We ran HSE06 on CoAl5(10-10) [P-3m1] (12.1 Å film) (remark: doubtful) and found that its work function is 4.10 eV.
When Pt3Pd7(100) [C2/m] (13.7 Å film) is calculated with HSE06, the work function is 5.03 eV.
When Rh3Si(101) [I4/mcm] (8.6 Å film) is calculated with r2SCAN+SOC, the work function is 4.87 eV.
We ran r2SCAN+rVV10 on the (10-10) surface of MgZrAl [P-62m] (13.6 Å film) and found that its work function is 3.94 eV.
When a (101) film of BaMgAu (about 12 Å thick (on the ordered crystal's own axes), with Cu for the outermost Au) is calculated with PBEsol, the work function is 3.33 eV.
We ran MS-B86bl on V4MnAl(110) [P4/mmm] (8.4 Å film) and found that its work function is 4.58 eV.
When RhGe4(10-10) [P3_121] (8.9 Å film) is calculated with r2SCAN+rVV10, the work function is 4.61 eV.
When TaMo10(100) [C2/m] (16.8 Å film) is calculated with v2-sregTM (remark: doubtful: the cell may not be fully relaxed), the work function is 3.82 eV.
When tin sesquiselenide(10-11) [R-3c] (8.7 Å film) is calculated with vdW-DF2, the work function is 5.40 eV.
When hcp barium(0001) [P6_3/mmc] (7.1 Å film) is calculated with r2SCAN+D3(BJ), the work function is 2.30 eV. Measurements on Ba (Im-3m) find a work function of 2.48 eV (polycrystal, photoelectric).
When V3Mo3Sb2(10-10) [R32] (10.1 Å film) is calculated with HSE06, the work function is 4.11 eV.
We ran BLYP on a (110)-oriented film of NbRhAl2 (about 8 Å thick (on the ordered crystal's own axes), with Ru for the outermost Al) and found that its work function is 4.15 eV.
We ran rVV10 on a 2D sheet of ZrBrCl [R3m] (4 layers) (remark: doubtful) and found that its work function is 4.37 eV.
We ran HSE06 on the (11-20) surface of Hf2PdNi3Al2 [P3m1] (6.1 Å film) and found that its work function is 4.36 eV.
We ran r2SCAN on a (10-10)-oriented film of Y3NiIn5 (about 13 Å thick (on the ordered crystal's own axes), with Tl for the outermost In) and found that its work function is 3.67 eV.
When the (10-10) surface of CoSn [P63/mmc] (10.0 Å film) is calculated with r2SCAN, the work function is 4.29 eV.
We ran TM on Zr2NbCN2(001) [I4/mmm] (13.7 Å film) and found that its work function is 2.44 eV.
When Co3CuAl4(110) [P2/m] (6.9 Å film) is calculated with HSE06, the work function is 4.56 eV.
When Zr3Au3Cu2(10-10) [P-62m] (11.9 Å film) is calculated with r2SCAN, the work function is 4.41 eV.
We ran rVV10 on a 2D sheet of TiMo4S8Se2 [Cm] (2 layers) (remark: doubtful) and found that its work function is 5.73 eV.
When Hf2VC3(110) [I4/mmm] (4.5 Å film) is calculated with HSE12s+SOC (remark: doubtful), the work function is 3.12 eV.
When V3Ru2(110) [P4/mmm] (4.2 Å film) is calculated with r2SCAN+rVV10, the work function is 4.75 eV.
When a (110) film of Ta2W (about 9 Å thick ({611} on the underlying cubic axes), with Mo for the outermost W) is calculated with r2SCAN, the work function is 3.60 eV.
We ran HSE06 on HfNb2Ga2(100) [P4/mbm] (14.0 Å film) and found that its work function is 3.92 eV.
When V5Si(010) [Cmmm] (12.2 Å film) is calculated with PBEsol, the work function is 5.11 eV.
When AlB2-type tantalum diboride(10-11) (4.1 Å film) is calculated with HISS, the work function is 4.80 eV. As measured, TaB2 (P6/mmm) has a work function of 4.09 eV (298 K).
We ran r2SCAN on ScZrGe4(010) [Amm2] (3.8 Å film) (remark: doubtful) and found that its work function is 4.61 eV.
When Au8Zn2Sn(100) [C2/m] (14.1 Å film) is calculated with HSE06, the work function is 4.62 eV.
We ran BEEF-vdW on Rh3Ga(311) [Pm-3m] (11.4 Å film) and found that its work function is 5.00 eV.
We ran HSE06 on Ta5Mo2(001) [I4/mmm] (11.4 Å film) and found that its work function is 4.19 eV.
When Ba3Mg2(110) [P4/mmm] (12.1 Å film) is calculated with N12, the work function is 2.22 eV.
When a 2D sheet of IrSnS4 [P2/m] (1 layer) is calculated with r2SCAN+D3(BJ), the work function is 6.51 eV.